Computed values

Q: What does DFT-PBEsol give for LuO3Y (No. 156)?
A: The calculated minimum direct energy gap is 4.407 eV.

Task: estimate the optB88-vdW result for Ge2InTe5Y (No. 156).
Answer: cell volume per atom 30.9 Å³ per atom